Computed values

At the DFT (r2SCAN) level, Th<sub>3</sub>Bi<sub>2</sub>N<sub>2</sub> (thorium bismuth nitride) (space group I4/mmm) (remark: the magnetic order is undecided) shows a net moment of 0.03 μB per atom. At the AFQMC on cohesion (with the RPA's size correction) level, MgGe(BO<sub>3</sub>)<sub>2</sub> (space group R-3) shows a cohesive energy by AFQMC of 5.956 eV per atom and a share of the cohesive energy that comes from correlation of 31 %. At the DFT (r2SCAN) level, Mg<sub>2</sub>ZnSe<sub>2</sub>S (space group Cmc2<sub>1</sub>) shows a bulk modulus of 58 GPa. According to DFT (r2SCAN), zeta-dimanganese nitride (space group Pbcn) has a volume of 11.1 Å³ per atom.